{"compound": "interstitial hydrogen in the asymmetric Σ75 52.2° grain boundary (3 -4 0)/(2 -11 10) of body-centred cubic molybdenum", "system": "MLFF-screened site, rank 3 out of 210 counting from the most stable, areal solute concentration 0.67 atoms/nm²", "method": "RPBE", "remark": "not checked against measurements", "segregation energy from its most stable site in bulk Mo (negative if bound) [eV]": -0.84}